B3LYP-D4/C-PCM with 12 explicit outer waters predicts that the neutral complex [Au(C2H7NO)(OH)] in water (linear, singlet, ligand bound by 1 amine N, protonated at alcohol O; ligand, in any protonation state: ethanolamine) has an average Au–N(amine) bond length of 2.068 angstrom, a ⟨r(Au–O_OH)⟩ of 2.034 angstrom, a number of hydrogen bonds donated to outer-sphere water molecules of 2 and a number of H-bonds accepted by the solute from the outer waters of 4.